PtNi7B4 (Cmm2) / DFT-LDA (remark: doubtful: it includes the strain energy of another functional's geometry) / energy of formation -0.3 eV/atom
Fe7Pb (I4/mmm) / GGA-PBEsol / energy of formation 0.2 eV/atom
W₃S₂Se₂Te₂ (P3m1), P3m1-type order, 8% pairs of dissimilar atoms / DFT-LDA / calculated band gap 0.5 eV
CsUAuTe3 (Cmcm), +2.4% biaxial strain in the (010) plane / v2-sregTM / density of states within about 0.4 eV of the Fermi level 0.452 states/eV per atom / spin polarisation near the Fermi level 95.39 % / largest spin moment on one atom 2.195 μB
Mn₃Ga₄ (Immm) / GGA-PBEsol / density 7.733 g/cm³ / mean distance to the nearest neighbour 2.482 Å / lattice constant a 2.707 Å / lattice constant b 4.043 Å / lattice constant c 17.41 Å / mean distance from the Ga site to its first shell of neighbours 2.506 Å
CrMn₂Co (Fm3̄m) / PBEsol+SOC (remark: doubtful) / net moment 1.2 μB/atom
Fe3Au8 (C2/m) / AM05 (remark: doubtful: it includes the strain energy of another functional's geometry) / energy of formation 0.2 eV/atom
Nb₆Cr₇ (R3̄m) / r²SCAN / volume 15 Å³/atom
C11b Cr₂Al (I4/mmm), uniaxial [001] strain of +0.5% / r²SCAN / volume 12 Å³/atom
Y₅ScSb₆ (C2/m), under biaxial strain of +1.5% in the (001) plane / HSE / density of states within about 0.4 eV of the Fermi level 0.105 states/eV per atom
Ti₆TeS (Pm) / GGA-PBEsol / energy of formation -0.6 eV/atom
TlSbF₆ (thallium hexafluoroantimonate) (R3̄) / r²SCAN / energy of formation -2.5 eV/atom
UIrSi₂ (Immm) / GGA-PBEsol / energy of formation -0.6 eV/atom
TiNb₃C₄ (Pmm2), in the unit cell of TiNb₃B₄ / r²SCAN+D3(BJ)-ATM / calculated band gap 0.0 eV
C₁₄H₂₄Si₂ (C2/m), external pressure of 0.5 GPa / r²SCAN+D3(BJ) (remark: doubtful) / mean electron mass 2.31 m_e
KPH (P1) / SCAN / hole mass (harmonic mean over directions) 2.012 m_e
C₁₈H₈N₄O₂ (P2₁/c), external pressure of 1 GPa / DSH / calculated band gap 3.0 eV
RhCo2Ni9 (P4/mmm) / GGA-PBEsol / volume 11 Å³/atom
TaNbV₂C₃ (R3m) / HSE / calculated band gap 0.0 eV
W2ReS4Se2 (Cm), at 2 GPa / rev-vdW-DF2 / density of states within about 0.2 eV of the Fermi level 0.438 states/eV per atom
Cs2KYBr6 (P4/mmm), P4/mmm order with 67% unlike pairs / HLE17 / calculated band gap 3.7 eV
CuAu-I ordered InGaAs₂ (P4̄m2) / WC (remark: doubtful: it includes the strain energy of another functional's geometry) / energy relative to the Cmmm structure -387.8 meV/atom
PbB₂Te₄ (I422) / RS-DDH / calculated band gap 1.1 eV
TaFe4Cd (F-43m) / GGA-PBEsol / volume 13 Å³/atom